First-principles data

Formula	Case	Theory	Remark	Segregation energy relative to the most stable site in bulk NiAl (negative if bound) [eV]
O (interstitial) at a grain boundary in NiAl (CsCl prototype, asymmetric Σ75, (3 -4 0)/(2 -11 10), 52.2°)	site ranked 1 of 141 by stability with a machine-learned interatomic potential (1 = most stable), 0.81 solute atoms/nm²	GGA-PBEsol	not checked against measurements; may depend on the cell's size	-1.95